DFT results

RuCoNi2Si8 (P2/m) was studied in revPBE (remark: doubtful: it includes the strain energy of another functional's geometry), where its formation energy equals -0.34 eV atom⁻¹.
Within PET-OMAD-S (machine-learned potential), HfSiC₂ (P6₃mc) is found to have a formation energy of -0.01 eV atom⁻¹.
ZnPb₂SiO₅ (P3m1) was studied in rev-vdW-DF2, where its formation energy equals -1.26 eV atom⁻¹.
MgCu₂O₃ (Cmc2₁) was studied in AM05 (remark: doubtful), where its formation energy equals -1.11 eV atom⁻¹.
Within PBEsol+D3(BJ), Mg₂Cd₂Se₃Te (Cm) (remark: doubtful: it includes the strain energy of another functional's geometry) is found to have a formation energy of -0.71 eV atom⁻¹.
L12 Fe₃Pt was studied in revPBE, where its formation energy equals -0.09 eV atom⁻¹.
YSc₆InN₈ (C2/m) was studied in DFT (PBEsol), where its formation energy equals -1.74 eV atom⁻¹.
Within PET-OMat-S (machine-learned potential), PtPd₂NiSi₄ (Pm) is found to have a formation energy of -0.54 eV atom⁻¹.
Within DFT-LDA, CoAuNi2Si4 (Pm) (remark: doubtful: it includes the strain energy of another functional's geometry) is found to have a formation energy of -0.45 eV atom⁻¹.
Within SevenNet-l3i5 (machine-learned potential), SrCaZr₂O₆ (P4/mmm) is found to have a formation energy of -3.12 eV atom⁻¹.
Within DFT-LDA, Sc₃Ga₃WO₁₂ (R3) is found to have a formation energy of -3.00 eV atom⁻¹.
Within DFT-LDA, Ba₂RuNbO₆ (Fm3̄m) (remark: doubtful: it includes the strain energy of another functional's geometry) is found to have a formation energy of -2.80 eV atom⁻¹.
Ni₅Ge₂Si₃ (P4/mmm) was studied in DFT (PBEsol), where its formation energy equals -0.29 eV atom⁻¹.
Nb2W5 (C2/m) was studied in PBE+rVV10L (remark: doubtful: it includes the strain energy of another functional's geometry), where its formation energy equals -0.04 eV atom⁻¹.
Within RPBE, HfNbN2 (P4/mmm) is found to have a formation energy of -1.36 eV atom⁻¹.
Within PBE+D3(BJ), Al₈Te₂Se₅S (Pm) is found to have a formation energy of -0.57 eV atom⁻¹.